Within r²SCAN ΔSCF on r²SCAN+rVV10 geometries, a C atom (in C10H10O3Sc; bonded to H, 2 C and Sc; C-C 1.47 to 1.52 Å, C-Sc 2.31 Å) of the adsorbed product of the step O-Sc(C5H5)2* + O3 → O-Sc(C5H5)(C5H5O3)* (earlier: ScCp3 binds at O-H and loses Cp as CpH) on α-cristobalite SiO2 (101) with silanol number α_OH = 4.9 nm⁻² (single silanols) (surface coverage 0.61 nm⁻²) (remark: its lab check passed, but had no case like this; the product may have lower forms) is found to have a core-level C 1s binding energy (from the vacuum level of the adsorbate-free surface, calibrated to one measured line) of 288.97 eV.